Calculated properties

Calculations on Ta4Ga3Al (Pmm2) with r2SCAN meta-GGA yield a unit-cell edge length a of 3.470 Å, a length of lattice vector b of 3.766 Å, a c-axis length of 9.940 Å, a D_calc of 12.27 g cm⁻³, a mean distance to the closest neighbouring atom of 2.525 Å and a shortest Ga–neighbor distance in the first coordination shell of 2.420 Å.